Task: estimate the HSE06+SOC result for holes in PtS (P42/m).
Answer: Seebeck coefficient at 900 K (doping 1e+18 per cm³) 733 μV/K, Seebeck coefficient at 900 K (doping 1e+19 per cm³) 608 μV/K, Seebeck coefficient at 900 K (doping 1e+20 per cm³) 411 μV/K and Seebeck coefficient at 900 K (doping 1e+21 per cm³) 212 μV/K

Q: What does r2SCAN+SOC give for electrons in FeAsS (P21/c) (remark: The undoped crystal's own electrons and holes change the coefficient by 10 μV/K or more up to 10¹⁸ per cm³ at 600 K and up to 10¹⁹ at 900 K, and the second set's often at heavier doping and lower temperature too. Those values hang on the gap, and on giving electrons and holes the same relaxation time. r2SCAN usually makes a gap too narrow)?
A: The Seebeck coefficient at 900 K (doping 1e+18 per cm³) is -152 μV/K, the Seebeck coefficient at 900 K (doping 1e+19 per cm³) is -336 μV/K, the Seebeck coefficient at 900 K (doping 1e+20 per cm³) is -417 μV/K and the Seebeck coefficient at 900 K (doping 1e+21 per cm³) is -237 μV/K.

Task: estimate the HSE06+SOC result for conduction electrons in Ba(OH)2·H2O (Pmc21).
Answer: Seebeck coefficient at 900 K (doping 1e+18 per cm³) -549 μV/K, Seebeck coefficient at 900 K (doping 1e+19 per cm³) -352 μV/K and Seebeck coefficient at 900 K (doping 1e+20 per cm³) -168 μV/K

Task: estimate the HSE06+SOC result for electrons in Rb2TeSe4 (C2/m).
Answer: Seebeck coefficient at 900 K (doping 1e+18 per cm³) -683 μV/K, Seebeck coefficient at 900 K (doping 1e+19 per cm³) -485 μV/K, Seebeck coefficient at 900 K (doping 1e+20 per cm³) -291 μV/K and Seebeck coefficient at 900 K (doping 1e+21 per cm³) -121 μV/K